Computed values

Calculations on La5Au2Ga (I4/mcm) with r²SCAN yield an Au–Au nearest-neighbor distance of 3.13 angstrom, a nearest-neighbour bond length d(La–Au) of 3.17 angstrom and a nearest-neighbour bond length d(La–Ga) of 3.37 angstrom.
With r²SCAN+U, we obtain for trigonal K3AgNi2Cl9 (P-3m1) a nearest-neighbour bond length d(Ni–Cl) of 2.37 angstrom, a nearest-neighbour bond length d(Ag–Cl) of 2.56 angstrom and a nearest-neighbour bond length d(K–Cl) of 3.45 angstrom.
Calculations on HfCoRhPt (Pmmm) with r²SCAN yield a nearest-neighbour bond length d(Co–Rh) of 2.74 angstrom and a nearest-neighbour bond length d(Hf–Pt) of 2.74 angstrom.
With r²SCAN+rVV10, we obtain for triclinic C7H8N2OS2 (P-1) a nearest-neighbour bond length d(H–N) of 1.03 angstrom, a nearest-neighbour bond length d(C–H) of 1.08 angstrom, a nearest-neighbour bond length d(C–N) of 1.29 angstrom, a nearest-neighbour bond length d(C–O) of 1.35 angstrom and a nearest-neighbour bond length d(C–S) of 1.67 angstrom.
Calculations on Fe3As (Pm-3m) with r²SCAN yield a nearest-neighbour bond length d(Fe–As) of 2.62 angstrom and a Fe–Fe nearest-neighbor distance of 2.62 angstrom.
Calculations on orthorhombic YIrSi (Pnma) with r²SCAN yield a nearest-neighbour bond length d(Ir–Si) of 2.46 angstrom and a nearest-neighbour bond length d(Y–Si) of 2.93 angstrom.
Calculations on SrAg6In6 (Immm) with r²SCAN yield an Ag–Ag nearest-neighbor distance of 2.87 angstrom, a nearest-neighbour bond length d(Ag–In) of 2.89 angstrom, an In–In nearest-neighbor distance of 2.97 angstrom and a nearest-neighbour bond length d(Sr–In) of 3.40 angstrom.
Calculations on tetragonal Ca2Rh4AuSb3 (P-4m2) with r²SCAN yield a nearest-neighbour bond length d(Rh–Sb) of 2.51 angstrom, a nearest-neighbour bond length d(Rh–Au) of 2.66 angstrom and a nearest-neighbour bond length d(Ca–Rh) of 3.25 angstrom.
With r²SCAN, we obtain for orthorhombic Pd3Pt3Ga2 (Pmmm) a nearest-neighbour bond length d(Pd–Ga) of 2.74 angstrom, a Pd–Pd nearest-neighbor distance of 2.75 angstrom, a nearest-neighbour bond length d(Pd–Pt) of 2.75 angstrom and a nearest-neighbour bond length d(Pt–Ga) of 2.75 angstrom.
Calculations on Hf4Ir7Ge6 (Im-3m) with r²SCAN yield a nearest-neighbour bond length d(Ir–Ge) of 2.54 angstrom and a nearest-neighbour bond length d(Hf–Ir) of 2.88 angstrom.
With r²SCAN, we obtain for Ca2GaSbO6 (P21/c) a nearest-neighbour bond length d(Sb–O) of 1.98 angstrom, a nearest-neighbour bond length d(Ga–O) of 1.99 angstrom and a nearest-neighbour bond length d(Ca–O) of 2.33 angstrom.
Calculations on rhombohedral Ti2V2Mo3 (R-3m) with r²SCAN yield a Mo–Mo nearest-neighbor distance of 2.66 angstrom, a nearest-neighbour bond length d(Ti–V) of 2.67 angstrom and a nearest-neighbour bond length d(V–Mo) of 2.68 angstrom.
Calculations on RbBi(SeO4)2 (R-3) with r²SCAN yield a nearest-neighbour bond length d(Se–O) of 1.61 angstrom, a nearest-neighbour bond length d(Bi–O) of 2.36 angstrom and a nearest-neighbour bond length d(Rb–O) of 3.11 angstrom.
With r²SCAN, we obtain for LaAg6Si2 (P4/mmm) a Si–Si nearest-neighbor distance of 2.35 angstrom, a nearest-neighbour bond length d(Ag–Si) of 2.59 angstrom, an Ag–Ag nearest-neighbor distance of 2.89 angstrom and a nearest-neighbour bond length d(La–Si) of 3.26 angstrom.
With r²SCAN, we obtain for orthorhombic CaAuSn (Imm2) a nearest-neighbour bond length d(Au–Sn) of 2.76 angstrom, a nearest-neighbour bond length d(Ca–Au) of 3.21 angstrom and a nearest-neighbour bond length d(Ca–Sn) of 3.25 angstrom.
Calculations on rhombohedral Cs3Sm3NpS8 (R-3m) with r²SCAN+rVV10 yield a nearest-neighbour bond length d(Np–S) of 2.72 angstrom, a nearest-neighbour bond length d(Sm–S) of 2.80 angstrom and a nearest-neighbour bond length d(Cs–S) of 3.49 angstrom.
Calculations on monoclinic Ag2Au5Zn3 (C2/c) with r²SCAN yield a nearest-neighbour bond length d(Au–Zn) of 2.54 angstrom and an Ag–Ag nearest-neighbor distance of 2.86 angstrom.
With r²SCAN, we obtain for triclinic Ac2CuOsO8 (P-1) a nearest-neighbour bond length d(Os–O) of 1.82 angstrom, a nearest-neighbour bond length d(Cu–O) of 1.87 angstrom and a nearest-neighbour bond length d(Ac–O) of 2.47 angstrom.
With r²SCAN, we obtain for hexagonal Ca2PtZn3 (P63/mmc) a Zn–Zn nearest-neighbor distance of 2.65 angstrom, a nearest-neighbour bond length d(Pt–Zn) of 2.71 angstrom and a nearest-neighbour bond length d(Ca–Zn) of 3.15 angstrom.
With r²SCAN, we obtain for rhombohedral Pb3Nb4O13 (R3m) a nearest-neighbour bond length d(Nb–O) of 1.89 angstrom and a nearest-neighbour bond length d(Pb–O) of 2.18 angstrom.
Calculations on monoclinic Li3RhPa2Se6 (C2/m) with r²SCAN yield a nearest-neighbour bond length d(Rh–Se) of 2.55 angstrom, a nearest-neighbour bond length d(Li–Se) of 2.66 angstrom and a nearest-neighbour bond length d(Pa–Se) of 2.88 angstrom.
Calculations on monoclinic Tl5NpS4 (C2/m) with r²SCAN+rVV10 yield a nearest-neighbour bond length d(Np–S) of 2.79 angstrom and a nearest-neighbour bond length d(Tl–S) of 2.83 angstrom.
Calculations on tetragonal Rb5Fe3O6 (I-42d) with r²SCAN+U yield a nearest-neighbour bond length d(Fe–O) of 1.84 angstrom and a nearest-neighbour bond length d(Rb–O) of 2.73 angstrom.
With r²SCAN, we obtain for monoclinic Sr2CeThN4 (P2/m) a nearest-neighbour bond length d(Ce–N) of 2.46 angstrom, a nearest-neighbour bond length d(Th–N) of 2.49 angstrom and a nearest-neighbour bond length d(Sr–N) of 2.75 angstrom.
Calculations on Ag2Ga5Al5 (C2/m) with r²SCAN yield a nearest-neighbour bond length d(Ag–Ga) of 2.59 angstrom, a nearest-neighbour bond length d(Ag–Al) of 2.63 angstrom and a nearest-neighbour bond length d(Ga–Al) of 2.68 angstrom.
With r²SCAN+rVV10, we obtain for triclinic BiSe2 (P1) a Se–Se nearest-neighbor distance of 2.41 angstrom and a nearest-neighbour bond length d(Bi–Se) of 2.68 angstrom.
Calculations on monoclinic MnPd4Zn (C2/m) with r²SCAN yield a nearest-neighbour bond length d(Pd–Zn) of 2.60 angstrom and a nearest-neighbour bond length d(Mn–Pd) of 2.63 angstrom.
Calculations on monoclinic C3H5N5 (P21/c) with r²SCAN+rVV10 yield a nearest-neighbour bond length d(H–N) of 1.03 angstrom, a nearest-neighbour bond length d(C–H) of 1.09 angstrom, a N–N nearest-neighbor distance of 1.29 angstrom and a nearest-neighbour bond length d(C–N) of 1.33 angstrom.
Calculations on Mg5Rh4Cu (P4/mmm) with r²SCAN yield a nearest-neighbour bond length d(Mg–Rh) of 2.62 angstrom and a nearest-neighbour bond length d(Mg–Cu) of 2.71 angstrom.
With r²SCAN, we obtain for rhombohedral Sr3CaMg8 (R3m) a Mg–Mg nearest-neighbor distance of 3.16 angstrom, a nearest-neighbour bond length d(Sr–Mg) of 3.69 angstrom and a nearest-neighbour bond length d(Ca–Mg) of 3.71 angstrom.
Calculations on rhombohedral La2CuRhO6 (R-3) with r²SCAN yield a nearest-neighbour bond length d(Cu–O) of 2.01 angstrom, a nearest-neighbour bond length d(Rh–O) of 2.02 angstrom and a nearest-neighbour bond length d(La–O) of 2.38 angstrom.
Calculations on orthorhombic Cs3Ge2Br3Cl4 (Imm2) with r²SCAN+rVV10 yield a nearest-neighbour bond length d(Ge–Cl) of 2.37 angstrom, a nearest-neighbour bond length d(Ge–Br) of 2.74 angstrom, a nearest-neighbour bond length d(Cs–Cl) of 3.42 angstrom and a nearest-neighbour bond length d(Cs–Br) of 3.59 angstrom.